crystal & symmetry & system & theory & remark & result \\
\hline
hexagonal LaZnSi(11$\bar{2}$0) surface & P$\bar{6}$m2 & 23.0 Å thick film & HSE06 hybrid DFT & - & work function φ 3.35 eV \\
La2Co2BC3 & P1 & - & HSE06 hybrid DFT & doubtful: the average over energy may be far from the value at the Fermi level itself, and can even change the other way & density of electronic states g(E) within roughly 0.4 eV on either side of the Fermi level 0.301 states/eV per atom \\
Nb2Ga3Al3 & P-4m2 & - & r2SCAN meta-GGA & - & unit-cell parameter a 3.805 Å; c-axis lattice parameter 8.579 Å \\
ScHf2Pt2 & P4/mbm & Mg substituting for Sc, 1 in 6 & HSE06 hybrid DFT & - & energy of substitution -0.03 eV \\
Ti6C5F & C2/m & neutral C vacancy (site 2 of 3), 36-atom cell, from the pure elements & HSE06 hybrid DFT & doubtful: it includes the strain energy of another functional's geometry & formation energy 2.28 eV \\
monoclinic CdHg$_2$S$_3$(010) surface & Cc & 12.4 Å thick film & HISS+SOC & - & computed band gap 1.91 eV \\
Ag4Cu3 & C2/m & (100) surface, 9.4 Å film & HSE06 hybrid DFT & doubtful: it includes the strain energy of another functional's geometry & surface formation energy 0.96 J m⁻² \\
orthorhombic ZrPtGe(001) surface & Pnma & 3.8 Å thick film & r2SCAN meta-GGA & - & mean NN distance 2.586 Å; z$_{max}$ − z$_{min}$ of the slab's atomic positions 2.314 Å; minimum nearest-neighbour distance 2.508 Å \\